{"compound": "Ni6Rh7", "space_group": "R-3m", "method": "r2SCAN+DMFT at 600 K with a fixed double counting", "remark": "with mostly assumed scattering", "paramagnetic DMFT electronic thermal conductivity at 600 K [W/(m·K)]": 39.8}
{"compound": "SnTe5", "space_group": "P2/m", "method": "HSE06 hybrid DFT", "formation energy from the elements [eV atom⁻¹]": 0.0}